Simulation summary

We ran DFT-r2SCAN on As4Sb2Zn3 (P2_1/c) and found that its mass per unit volume is 5.30 g/cm³, its formation energy with respect to competing phases is -4 meV/atom and its energy of cohesion is 2.52 eV/atom.
We ran r2SCAN+rVV10 on CaO8SnTa2 (C2/c) (treated as non-magnetic) and found that its mass per unit volume is 7.32 g/cm³ and its energy of cohesion is 6.68 eV/atom.
When CaI4Na4Te (I4/mmm) is calculated with DFT-r2SCAN, the mass per unit volume is 3.83 g/cm³, the formation energy with respect to competing phases is 19 meV/atom and the energy of cohesion is 2.92 eV/atom.
When RaO (Fm-3m) is calculated with DFT-r2SCAN, the mass per unit volume is 8.54 g/cm³ and the energy of cohesion is 4.68 eV/atom.
When SiP2N4S (P21) is calculated with r2SCAN+rVV10, the mass per unit volume is 2.85 g/cm³, the formation energy with respect to competing phases is 142 meV/atom and the energy of cohesion is 4.80 eV/atom.
We ran DFT-r2SCAN on Al3O6Rh (R3) and found that its mass per unit volume is 5.14 g/cm³, its formation energy with respect to competing phases is 51 meV/atom and its energy of cohesion is 5.99 eV/atom.
When Be3CrN4 (Pmn2_1) is calculated with DFT-r2SCAN, the mass per unit volume is 3.42 g/cm³, the formation energy with respect to competing phases is 133 meV/atom and the energy of cohesion is 5.10 eV/atom.
We ran DFT-r2SCAN on AgGaO5Si (C2/c) and found that its mass per unit volume is 4.26 g/cm³, its formation energy with respect to competing phases is 57 meV/atom and its energy of cohesion is 4.86 eV/atom.
When BiIn2V9 (P-3c1) is calculated with DFT-r2SCAN, the mass per unit volume is 7.61 g/cm³, the formation energy with respect to competing phases is 63 meV/atom, the energy of cohesion is 4.07 eV/atom and the electronic density of states at the Fermi level N(EF) is 0.59 per eV per atom.
When Cu2FPSe4 (I4/mmm) is calculated with r2SCAN+rVV10, the mass per unit volume is 5.69 g/cm³, the formation energy with respect to competing phases is 257 meV/atom, the energy of cohesion is 3.24 eV/atom and the electronic density of states at the Fermi level N(EF) is 0.26 per eV per atom.
When F8PdZr (P2_1/c) is calculated with r2SCAN+rVV10, the mass per unit volume is 4.59 g/cm³, the formation energy with respect to competing phases is 29 meV/atom and the energy of cohesion is 4.46 eV/atom.
When GePd2V (P6_3/mmc) is calculated with DFT-r2SCAN, the mass per unit volume is 8.80 g/cm³, the formation energy with respect to competing phases is 212 meV/atom, the energy of cohesion is 4.42 eV/atom and the electronic density of states at the Fermi level N(EF) is 0.61 per eV per atom.
When SrSc2IrO6 (P21/c) is calculated with DFT-r2SCAN, the mass per unit volume is 6.12 g/cm³, the formation energy with respect to competing phases is 72 meV/atom and the energy of cohesion is 6.21 eV/atom.
We ran DFT-r2SCAN on MgGaAl2ZrN5 (R3m) and found that its mass per unit volume is 4.60 g/cm³, its formation energy with respect to competing phases is 76 meV/atom and its energy of cohesion is 5.49 eV/atom.
We ran r2SCAN+rVV10 on PbSe2 (Pa-3) and found that its mass per unit volume is 6.56 g/cm³, its formation energy with respect to competing phases is 67 meV/atom and its energy of cohesion is 3.21 eV/atom.
When Au2ZrOSe4 (P21/m) is calculated with r2SCAN+rVV10, the mass per unit volume is 7.62 g/cm³, the formation energy with respect to competing phases is 80 meV/atom and the energy of cohesion is 4.40 eV/atom.